Simulation summary

Within vdW-DF2, the (001) surface plane of F5KZr (#71) (13.7 Å thin film) is found to have an ionization potential of 9.80 eV. The (110) surface plane of O5RuW (#38) (4.0 Å thin film) was studied in PBEsol (remark: doubtful: a missing or small moment may come from starting with too little spin, or none), where its ionization potential equals 6.82 eV. Within r2SCAN+D3(BJ), an isolated sheet of CaPS3 (#148) (3 monolayers) is found to have an ionization potential of 7.07 eV. Within PBEsol, the (110) surface plane of AsGaO4 (#20) (15.0 Å thin film) is found to have an ionization potential of 8.55 eV. Within PBEsol, the (010) surface of SrCa5O6 (C2/m) (15.4 Å film) is found to have an ionization potential of 3.71 eV. The (010) surface of InAl3As3Sb (Cm) (10.4 Å film) was studied in PBEsol, where its ionization potential equals 5.15 eV. Within PBEsol, the (100) surface plane of Ag2CaSe4Si (#23) (3.5 Å thin film) is found to have an ionization potential of 5.75 eV. Within HSEsol+SOC, the (100) surface plane of BaPZn (#12) (11.4 Å thin film) (remark: doubtful: this k-mesh is coarse for a metal) is found to have an ionization potential of 3.34 eV. A sheet of WMoS2Se2 (P2/m) (1 layer) was studied in optB86b-vdW (remark: doubtful), where its ionization potential equals 6.07 eV. Within r2SCAN, the (010) surface plane of OsTe2 (#58) (6.4 Å thin film) is found to have an ionization potential of 4.96 eV. Within HISS, the (010) surface plane of Ag2SrTe2 (#15) (8.8 Å thin film) is found to have an ionization potential of 4.49 eV. The (010) surface of In3Ga2PAs4 (Cm) (4.2 Å film) was studied in optPBE-vdW, where its ionization potential equals 5.34 eV. Within optPBE-vdW, the (11-20) surface plane of BiGaO3 (#148) (10.3 Å thin film) is found to have an ionization potential of 6.22 eV. Within TASK, a sheet of Sb6SeTe8 (C2/m) (2 layers) is found to have an ionization potential of 4.64 eV. Within PBEsol, the (100) surface plane of AgAlSe4Zn2 (#121) (11.5 Å thin film) is found to have an ionization potential of 5.77 eV. The (11-20) surface plane of AsGa3In2Sb4 (#160) (4.4 Å thin film) was studied in r2SCAN+D3(BJ), where its ionization potential equals 5.10 eV. The (11-20) surface plane of AcBi2Li3 (#164) (7.1 Å thin film) was studied in PBEsol, where its ionization potential equals 3.89 eV. Within HSE06, the (010) surface of GeO2 (Pna21) (10.8 Å film) is found to have an ionization potential of 9.15 eV. The (10-11) surface plane of As2S6Sn3 (#147) (4.4 Å thin film) was studied in r2SCAN, where its ionization potential equals 4.65 eV. Within MS1, the (10-10) surface plane of BiKS2 (#164) (14.0 Å thin film) is found to have an ionization potential of 5.13 eV. The (001) surface of PtGeTe (P213) (15.6 Å film) was studied in HSE06, where its ionization potential equals 4.98 eV. The (100) surface of BaCuSF (P4/nmm) (4.0 Å film) was studied in PBEsol, where its ionization potential equals 3.60 eV. The (11-20) surface of BaCuSb (P63/mmc) (4.5 Å film) was studied in N12-SX, where its ionization potential equals 3.46 eV. Within BLYP, the (010) surface plane of BiInSe3 (#62) (6.1 Å thin film) is found to have an ionization potential of 5.08 eV. The (010) surface of Cs2BaSn2S4 (C2/m) (6.2 Å film) was studied in PBEsol, where its ionization potential equals 4.25 eV. Within PBEsol, the (100) surface of In3Ga2AsSb4 (Imm2) (8.9 Å film) is found to have an ionization potential of 4.56 eV. A sheet of Hf4SnS10 (C2/m) (1 layer) was studied in r2SCAN+D3(BJ), where its ionization potential equals 6.81 eV. Within HSEsol, the (100) surface of BaLaS2F (P4/nmm) (4.2 Å film) is found to have an ionization potential of 5.91 eV. Within LDA, the (001) surface of NaSO4 (P-1) (5.8 Å film) is found to have an ionization potential of 7.10 eV. Within TM, the (100) surface plane of As2BaCdSr (#36) (6.7 Å thin film) is found to have an ionization potential of 3.69 eV. The (110) surface plane of La2OSe2 (#36) (4.0 Å thin film) was studied in optPBE-vdW, where its ionization potential equals 4.61 eV. Within r2SCAN, the (001) surface plane of Cs4O4Pt (#87) (8.8 Å thin film) is found to have an ionization potential of 2.40 eV.